DFT results

formula & system & functional & Wiberg bond order from Zr to the ligand's phenolic O & lowest Wiberg bond order from Zr to hydroxide & highest Wiberg bond order from Zr to hydroxide & Wiberg bond order from Zr to water \\
\hline
[Zr(C$_{6}$H$_{5}$O)(OH)$_{3}$(H$_{2}$O)$_{2}$] in water & distorted octahedral, singlet, ligand bound by 1 phenolic O; ligand, in any protonation state: phenolate & ωB97M-V/SMD//B3LYP-D4 with no outer waters & 0.69 & 0.81 & 0.83 & 0.26 \\